Calculated properties

Crystal & System & Method & Remark & ⁷¹Ga QCC (C_Q) [MHz] & η$_Q$ \\
\hline
a-InGaZnO$_4$ (cooling rate 270 K/ps) & Ga atom (bonded to 4 O at 1.84 to 1.94 Å), sample 2, generated by quenching, no defect introduced & r²SCAN & such values missed their lab check; a learned potential made the glass; the sign means little, as η is near 1 & 28.5 & 0.95 \\